Calculated properties

formula & case & theory & remark & ⁶⁷Zn quadrupolar coupling constant C_Q [MHz] \\
\hline
amorphous mixed oxide of indium, gallium and zinc in the atomic proportions 1:3:6 & Zn atom (bonded to 4 O; 2.89 Å from the defect) at an O vacancy with one H 4.2 Å away (charge -1; as H on metal; the missing O was bonded to 1 Ga and 3 Zn; the metals nearest to the vacant site are Zn at 1.4 Å, Zn at 1.4 Å, Zn at 1.6 Å, Zn at 3.4 Å and Zn at 3.4 Å) & HSE06 on r2SCAN geometries & such values missed their lab check; a learned potential made the glass; metals trap two of the electrons, and in HSE06 such forms are almost never as stable as charge +1; the sign means little, as η is near 1 & 36.2 \\